DFT results

DFT (PBEsol) run on (010)-oriented monoclinic Zn2SO surface (space group Cm, monoclinic), 10.4 Å thick finished: γ_surf = 0.53 J/m2
PET-OMat-S (machine-learned potential) run on trigonal HfZr2N3 (space group P-3m1, trigonal) finished: elastic stiffness constant C44 = 161.8 GPa, ν_H = 0.268, polycrystalline longitudinal sound velocity = 6.689 km/s, S-wave velocity of the polycrystalline material = 3.764 km/s, Θ_D (elastic) = 544.9 K